| Compound | Case | Theory | Remark | Result |
|---|---|---|---|---|
| Tl-substituted In₂O₃ (Ia-3, 1.56% of In atoms replaced, dopant density 4.8×10²⁰ cm⁻³) | ordered neutral dopants, site CN = 6 (O neighbors), undoped-host lattice (r2SCAN), site sym. 2, w/o SOC | LAK on r2SCAN geometries | not checked against measurements; another form is close in energy, and other methods may prefer it; other states lie between the host-like edges | theoretical E_g between filled and empty bands (doped supercell, sampled k-points) 1.822 eV |
| gaseous RuCl(CO)3 | name: tricarbonylchlororuthenium | G0W0@ωB97X-D3(BJ)//ωB97X-D3(BJ) | not checked against measurements | ionisation energy of occupied level 7, counted from the highest, degenerate levels grouped 11.0 eV; ionisation energy of occupied level 8, counted from the highest, degenerate levels grouped 11.2 eV; ionisation energy of occupied level 9, counted from the highest, degenerate levels grouped 11.3 eV; ionisation energy of occupied level 10, counted from the highest, degenerate levels grouped 11.4 eV; ionisation energy of occupied level 11, counted from the highest, degenerate levels grouped 11.5 eV; ionisation energy of occupied level 12, counted from the highest, degenerate levels grouped 15.2 eV |